{"formula": "Hf3C2N", "sg": "Immm", "xc": "SevenNet-0 (machine-learned potential)", "remark": "without LO-TO splitting", "top optical phonon [cm-1]": 568}
{"formula": "Sr2HfSnO6", "sg": "I4/m", "xc": "SevenNet-0+D3(BJ) (machine-learned potential)", "remark": "without LO-TO splitting", "top optical phonon [cm-1]": 770}
{"formula": "NiFeGeSi", "sg": "P2_1", "xc": "SevenNet-0 (machine-learned potential)", "remark": "without LO-TO splitting", "top optical phonon [cm-1]": 375}
{"formula": "HfTiMo2Si4", "sg": "C2/m", "xc": "PET-OMat-S (machine-learned potential)", "remark": "without LO-TO splitting", "top optical phonon [cm-1]": 439}
{"formula": "NiRuTa4", "sg": "I422", "xc": "MACE-MPA-0 (machine-learned potential)", "remark": "without LO-TO splitting", "top optical phonon [cm-1]": 227}
{"formula": "ordered Cd0.5Hg0.5Se0.5Te0.5", "sg": "P3m1", "xc": "SevenNet-0 (machine-learned potential)", "remark": "without LO-TO splitting", "top optical phonon [cm-1]": 155}
{"formula": "MoNbCN", "sg": "P3m1", "xc": "PBE", "remark": "without LO-TO splitting", "top optical phonon [cm-1]": 638}
{"formula": "NiAgIn3", "sg": "P3m1", "xc": "PBE", "remark": "without LO-TO splitting", "top optical phonon [cm-1]": 191}